DFT results

r2SCAN+rVV10 predicts that K2TeSe4 in C2/m has an average Bader charge of K of 0.81 e, an average Bader charge of Te of 0.33 e and an average Bader charge of Se of -0.49 e. r2SCAN+rVV10 gives Na2Ag2HgCl6 in C2/m an energy above the ground-state hull of 19 meV per atom, a cohesive energy of 2.80 eV/atom, a mass density of 4.45 g/cm^3 and an E_form (SOC) of -1.232 eV/atom. r2SCAN shifted to the HSE06 gap + spin-orbit coupling gives RbK2BiCl6 in R3 a long-wavelength refractive index of 1.73, an electronic dielectric constant of 2.99, a n(589 nm) of 1.78, a long-wavelength Δn of 0.010, a Δn at 589 nm of 0.012 and a constringence of 17. DFT (r2SCAN) gives MgZn6Ga in Pmm2 an avg. Bader vol. (Mg) of 6.6 Å^3, an avg. Bader vol. (Zn) of 17.1 Å^3 and an avg. Bader vol. (Ga) of 19.1 Å^3. DFT (r2SCAN) gives thortveitite-type lutetium pyrosilicate an electric field gradient Vzz at Lu of 20.4 ×10²¹ V/m², a η of the EFG at Lu of 0.58, a Lu quadrupolar coupling constant CQ (absolute value) of 1718 MHz, a highest NQR transition frequency for Lu of 355 MHz, an electric field gradient Vzz at Si of 2.05 ×10²¹ V/m² and a η of the EFG at Si of 0.38. DFT (r2SCAN) predicts that Y6GeC2S3 in C2/m has a D(EF) of 0.10 per eV per atom. r2SCAN+rVV10 gives C9H8MnO8 in P-1 an average electron effective mass of 18.00 m₀. r2SCAN+rVV10 predicts that BiTeSe in C2/m (remark: elastically unstable) has an elastic constant C46 of -3.2 GPa. DFT (r2SCAN) predicts that Ba3YIn4 in P4/mmm has a resistivity × MFP, worst axis of 38.7 ×10⁻¹⁶ Ω m². DFT (r2SCAN) predicts that potassium silver nitrate in P21/c has an average electron effective mass of 2.40 m₀. r2SCAN+rVV10 shifted to the HSE06 gap predicts that C4H12Cl2PdS2 in P21/c has a photon energy hν at the 1 per micron onset of direct absorption of 3.68 eV, a calculated offset of the absorption onset above the band gap of 0.10 eV, a photon energy hν at the 10 per micron onset of direct absorption of 4.15 eV, a direct absorption coefficient at 589 nm of 0.00 per μm and an ideal solar cell efficiency for a 0.5 μm thick absorber with direct absorption only of 0.6 %. DFT (r2SCAN) gives Ba6IrAg3 in P21/c a volume of 41.9 Å3/atom. r2SCAN+U+rVV10 predicts that potassium tetrachloroferrate(III) in Pnna has a VB1–VB2 splitting in the spin channel of the VBM of 0.00 eV. DFT (r2SCAN) gives Sr2HfO4 in P42/ncm an effective hole mass parallel to the ab plane of 5.0 m₀ and a mh* (∥ c) of 6.8 m₀. DFT (r2SCAN) predicts that La2Zn3Al5 in Ibam has a B0 of 78 GPa. DFT (r2SCAN) predicts that HfTi2InB in P4/mmm has an electric field gradient Vzz at B of 0.12 ×10²¹ V/m², a η of the EFG at B of 0.35, a B quadrupolar coupling constant CQ (absolute value) of 0.116 MHz and a highest NQR transition frequency for B of 0.059 MHz. r2SCAN+rVV10 predicts that C6H16Cl4CoN2 in C2/c has an avg. Bader vol. (N) of 10.1 Å^3, an avg. Bader vol. (H) of 5.4 Å^3, an avg. Bader vol. (Co) of 12.8 Å^3, an avg. Bader vol. (C) of 8.2 Å^3 and an avg. Bader vol. (Cl) of 33.4 Å^3. DFT (r2SCAN) predicts that CaEu(OH)2Cl2 in P3m1 has a shortest O–H distance of 0.97 Å, a shortest Ca–O distance of 2.37 Å, a shortest Eu–O distance of 2.42 Å and a shortest H–Cl distance of 2.71 Å. DFT (r2SCAN) predicts that Ti2Nb2Ni2C in I-4m2 has a Ti 3d partial density of states at the Fermi level per eV per Ti atom of 0.95, a Nb 4d partial density of states at the Fermi level per eV per Nb atom of 1.08, a Ni 3d partial density of states at the Fermi level per eV per Ni atom of 0.71 and a C 2p partial density of states at the Fermi level per eV per C atom of 0.088. r2SCAN+U predicts that Na2Ni3(PO4)2(OH)2 in C2/m has a mh* (∥ c) of 4.5 m₀, a hole mass along the b-axis of 15 m₀ and a mh* (⊥ bc plane) of 43 m₀. DFT (r2SCAN) gives La6Ru2Pd in C2/m a palladium 4d occupation number per atom of 9.2 and a Pd 4d-band center vs. EF (occupied states) of -3.73 eV. DFT (r2SCAN) predicts that SrNb2O3(PO4)2 in R-3m has an E_form of -2.82 eV/atom. DFT (r2SCAN) gives Sc2ZnSn in P4/mmm an optical reflectivity R at 450 nm of 48 %, an optical reflectivity R at 550 nm of 44 %, an optical reflectivity R at 633 nm of 43 % and an optical reflectivity R at 650 nm of 43 %. DFT (r2SCAN) gives rock-salt SnS in Fm-3m an imaginary part of the interband dielectric function at 3 eV of 26 and an imaginary part of the interband dielectric function at 5 eV of 6.4. r2SCAN+rVV10 gives C12H14N2O10U in P-1 a B0 of 13 GPa. r2SCAN+rVV10 gives C16H13NO5S2Se in P21 an electric field gradient Vzz at N of -4.71 ×10²¹ V/m², a η of the EFG at N of 0.08, a N quadrupolar coupling constant CQ (absolute value) of 2.33 MHz, a highest NQR transition frequency for N of 1.80 MHz, an electric field gradient Vzz at Se of 40.8 ×10²¹ V/m² and a η of the EFG at Se of 0.83. DFT (r2SCAN) gives V3MoRu in C2/m an elastic constant C44 of 123 GPa, an elastic constant C55 of 134 GPa, an elastic constant C66 of 120 GPa, an elastic constant C15 of 18.6 GPa, an elastic constant C25 of -30.0 GPa and an elastic constant C35 of 11.3 GPa. DFT (r2SCAN) gives Rb2AgLuF6 in I4/m an electric field gradient Vzz at Lu of 1.04 ×10²¹ V/m², a η of the EFG at Lu of 0.00, a Lu quadrupolar coupling constant CQ (absolute value) of 87.7 MHz and a highest NQR transition frequency for Lu of 18.8 MHz. DFT (r2SCAN) gives Zr3Co4Ga2 in C2/m a gallium 4p occupation number per atom of 2.6 and a Ga 4p-band center vs. EF (occupied states) of -3.24 eV. DFT (r2SCAN) predicts that YCo12 in I4/mmm has a resistivity × MFP, worst axis of 11.9 ×10⁻¹⁶ Ω m² and a transport spin polarisation of 64 %. DFT (r2SCAN) predicts that BaAgIrF6 in P312 has an energy above the ground-state hull of 99 meV per atom, a cohesive energy of 4.26 eV/atom, a mass density of 5.73 g/cm^3 and an E_form (SOC) of -2.349 eV/atom. DFT (r2SCAN) gives MgSnF4 in P-1 a density-of-states mass of conduction electrons of 3.3 m₀, an effective density of states in the conduction band at 300 K of 1.5e+20 per cm³, a gap to the next-higher conduction band of 0.12 eV, an effective mass of a hole (m*h) of 1.7 m₀, an effective hole mass for density of states calculations of 2.8 m₀ and a Nv at 300 K of 1.2e+20 per cm³.